We ran MS2 on WHf2SiO8 (P2, No. 3) and found that its DOS within ~0.4 eV of EF is 0.415 states/eV per atom.